DFT results

InGa2PAs2 (1 0 0) surface (#119), t_film = 6.1 Å by DFT (PBE) => electron affinity 4.81 eV
Al2CS (11-20) surface (#156), t_film = 3.4 Å by DFT (PBEsol) => VBM depth below vacuum 5.34 eV
SbAsP2 (#1), 2D slab, 3L by SevenNet-l3i5+D3(BJ) (machine-learned potential) => cleavage energy E_cl 0.78 J m-2
Ca2Cl3Br (P-6m2), (11-20) surface, 9.4 Å film by PBE0@PBE => electron affinity 1.32 eV